Computed values

* Li5NBr2 in Immm, orthorhombic: PET-OMat-S (machine-learned potential) cell volume per atom 17.5 Å^3/atom